Computed values

At the binary-encounter-Bethe (BEB) theory on G0W0 levels//ωB97X-D3(BJ) level, gaseous InHI2 (name: hydridodiiodoindium) (remark: not checked against measurements) shows an electron energy at the ionization cross section maximum of 56 eV.
According to binary-encounter-Bethe (BEB) theory on G0W0 levels//ωB97X-D3(BJ), gaseous SeOBr2 (name: dibromooxoselenium) (remark: not checked against measurements) has an electron energy at the ionization cross section maximum of 68 eV.
At the binary-encounter-Bethe (BEB) theory on G0W0 levels//ωB97X-D3(BJ) level, gaseous IF3 (name: iodine trifluoride) (remark: not checked against measurements) shows an electron energy at the ionization cross section maximum of 100 eV.
At the binary-encounter-Bethe (BEB) theory on G0W0 levels//ωB97X-D3(BJ) level, gaseous GeMeI3 (name: triiodo(methyl)germane) (remark: not checked against measurements) shows an electron energy at the ionization cross section maximum of 55 eV.
At the binary-encounter-Bethe (BEB) theory on G0W0 levels//ωB97X-D3(BJ) level, gaseous C3H8 (name: propane) (remark: not checked against measurements) shows an electron energy at the ionization cross section maximum of 73 eV.
At the binary-encounter-Bethe (BEB) theory on G0W0 levels//ωB97X-D3(BJ) level, gaseous nBuNH2 (name: butylamine) (remark: not checked against measurements) shows an electron energy at the ionization cross section maximum of 74 eV.
According to binary-encounter-Bethe (BEB) theory on G0W0 levels//ωB97X-D3(BJ), gaseous GeClI (name: chloroiodogermylene) (remark: not checked against measurements) has an electron energy at the ionization cross section maximum of 56 eV.
At the binary-encounter-Bethe (BEB) theory on G0W0 levels//ωB97X-D3(BJ) level, gaseous SiF4(py) (name: tetrafluoro(pyridine)silicon) (remark: not checked against measurements) shows an electron energy at the ionization cross section maximum of 93 eV.
According to binary-encounter-Bethe (BEB) theory on G0W0 levels//ωB97X-D3(BJ), gaseous SiMe(SiH3) (name: methyl(silyl)silicon) (remark: not checked against measurements) has an electron energy at the ionization cross section maximum of 57 eV.
At the binary-encounter-Bethe (BEB) theory on G0W0 levels//ωB97X-D3(BJ) level, gaseous c-C4H2F4 (name: 3,3,4,4-tetrafluorocyclobutene) (remark: not checked against measurements) shows an electron energy at the ionization cross section maximum of 104 eV.
According to binary-encounter-Bethe (BEB) theory on G0W0 levels//ωB97X-D3(BJ), gaseous SiH3F (name: fluorosilane) (remark: not checked against measurements) has an electron energy at the ionization cross section maximum of 82 eV.
According to binary-encounter-Bethe (BEB) theory on G0W0 levels//ωB97X-D3(BJ), gaseous SrH2 (name: strontium dihydride) (remark: not checked against measurements) has an electron energy at the ionization cross section maximum of 36 eV.